ωB97M-V//ωB97X-D3(BJ) gives the gas-phase dipolar dissociation e⁻ + Ir(SiH₃)(CO)₄ → Ir(CO)₄⁻ + SiH₃⁺ + e⁻ (remark: not checked against measurements) a thermochemical threshold Eth(0 K) of 8.19 eV.

B2GP-PLYP-D3(BJ)//ωB97X-D3(BJ) predicts that the reaction BClI₂(g) + e⁻ → BI₂⁻(g) + Cl(g) (remark: not checked against measurements) has a thermochemical threshold Eth(0 K) of 3.14 eV.

B2GP-PLYP-D3(BJ)//ωB97X-D3(BJ) gives the gas-phase dissociative electron attachment e⁻ + Ru(CO)4(PF3) → Ru(CO)4⁻ + PF3 (remark: not checked against measurements) a thermochemical threshold Eth(0 K) of -0.38 eV.

PBE0-D3(BJ)//ωB97X-D3(BJ) gives the gas-phase ion-pair formation e⁻ + IrO2Br2 → IrO2Br⁺ + Br⁻ + e⁻ (remark: not checked against measurements) a thermochemical threshold Eth(0 K) of 7.91 eV.

ωB97M-V//ωB97X-D3(BJ) gives the gas-phase dissociative ionization e⁻ + LuMe2 → LuMe⁺ + CH3 + 2 e⁻ (remark: not checked against measurements) a thermochemical threshold Eth(0 K) of 8.65 eV.

r2SCAN-D4//ωB97X-D3(BJ) gives the gas-phase dissociative electron attachment e⁻ + Al(nPr)Cl2 → AlCl2 + nPr⁻ (remark: not checked against measurements) a thermochemical threshold Eth(0 K) of 3.28 eV.

ωB97M-V//ωB97X-D3(BJ) gives the gas-phase ion-pair formation e⁻ + Te(SiMe3)F → TeF⁻ + SiMe3⁺ + e⁻ (remark: not checked against measurements) a thermochemical threshold Eth(0 K) of 6.81 eV.

r2SCAN-D4//ωB97X-D3(BJ) predicts that dissociative electron attachment to gas-phase CF₂Cl yielding F⁻ and CFCl (remark: not checked against measurements) has a thermochemical threshold Eth(0 K) of 0.96 eV.

r2SCAN-D4//ωB97X-D3(BJ) predicts that the gas-phase dissociative electron attachment e⁻ + Se(SiMe3)F → SeF + SiMe3⁻ (remark: not checked against measurements) has a thermochemical threshold Eth(0 K) of 2.57 eV.

CCSD(T)//ωB97X-D3(BJ) predicts that the gas-phase ion-pair formation e⁻ + ZnMe2(NH3) → ZnMe(NH3)⁺ + CH3⁻ + e⁻ (remark: not checked against measurements) has a thermochemical threshold Eth(0 K) of 8.11 eV.

ωB97M-V//ωB97X-D3(BJ) predicts that the gas-phase dissociative electron attachment e⁻ + InMe2(OH2) → InMe(OH2)⁻ (as loosely held pieces) + CH3 (remark: not checked against measurements) has a thermochemical threshold Eth(0 K) of 0.99 eV.

ωB97M-V//ωB97X-D3(BJ) gives the gas-phase ion-pair formation e⁻ + GaH2Et → GaH2⁻ + C2H5⁺ + e⁻ (remark: not checked against measurements) a thermochemical threshold Eth(0 K) of 9.81 eV.